Computed values

Within MS2, SrRuO3 (space group Cmcm) (remark: doubtful) is found to have a DOS near E_F (about ±0.2 eV) of 0.445 states/eV per atom. Within GGA-PBE, N3 V1 W2 (space group Amm2) (sheared by +6.75% between the [010] and [100] axes) is found to have a DOS near E_F (about ±0.2 eV) of 0.518 states/eV per atom, a strain energy of 21.96 meV per atom and a shear stress σ_s of 10.43 GPa. Within GGA-PBEsol, C3 Nb2 Ta3 Ti1 (space group Cm) (biaxially strained by +2% in the (001) plane, cell otherwise fixed) is found to have a DOS near E_F (about ±0.2 eV) of 0.384 states/eV per atom, a strain energy of 18.29 meV per atom and a mean in-plane stress σ_∥ (positive = tensile) of 10.44 GPa. Within GGA-PBE, ordered Hf0.75Ti0.25N (space group R-3m) (+0.8% (10-10) biaxial strain) is found to have a DOS near E_F (about ±0.2 eV) of 0.332 states/eV per atom, a strain energy of 2.138 meV per atom and a mean in-plane stress σ_∥ (positive = tensile) of 4.013 GPa.